Computed values

When a sheet of Bi2S3 (two layers, parallel, S over a deeper S) is calculated with r2SCAN+D3(BJ), the EA is 5.25 eV. When a freestanding sheet of BiSbSe2Te (parallel-stacked bilayer, Se on top of Sb) is calculated with PBE+D3(BJ), the EA is 4.65 eV. We ran DFT (LDA) on a freestanding sheet of MoTe2 (molybdenum(IV) telluride) (two monolayers in the same orientation, tellurium above tellurium) and found that its EA is 4.03 eV. We ran rVV10 on a freestanding sheet of SnS2 (tin(IV) sulfide) and found that its EA is 5.35 eV. We ran HSE06@PBE on a freestanding sheet of WSeTe (remark: doubtful) and found that its EA is 3.51 eV. When a freestanding sheet of MoS2 (molybdenum(IV) sulfide) (two monolayers in the same orientation, sulfur above sulfur) is calculated with vdW-DF-cx, the EA is 4.16 eV. We ran PBE+D3(BJ) on a freestanding sheet of In2S3 (indium sulphide) (double layer, interlayer rotation 180°, S–S eclipsed across the interface) and found that its EA is 5.84 eV. We ran PBE+D3(BJ) on a freestanding sheet of MoSSe (parallel-stacked bilayer, Se on top of Mo) (remark: doubtful) and found that its EA is 4.99 eV. When a freestanding sheet of GaSe (gallium(II) selenide) (parallel-stacked bilayer with Se in the hollow position) is calculated with DFT (r2SCAN), the EA is 3.78 eV. We ran PBE+D3 on a freestanding sheet of SnSe2 (tin(IV) selenide) (parallel-stacked bilayer with Se directly above non-interfacial Se) and found that its EA is 5.07 eV. We ran rev-vdW-DF2 on a freestanding sheet of ZrS2 (zirconium(IV) sulfide) (bilayer, 180° twist, S on top of Zr) (remark: doubtful) and found that its EA is 5.55 eV. When a freestanding sheet of CrPCl is calculated with rev-vdW-DF2 (remark: doubtful), the EA is 5.70 eV.